DFT results

According to DFT (r2SCAN), yttrium oxide (Y$_{2}$O$_{3}$) (P2$_{1}$/m) has a shortest distance from O to its first shell of neighbours of 2.189 Å and a longest distance from O to its first shell of neighbours of 2.699 Å.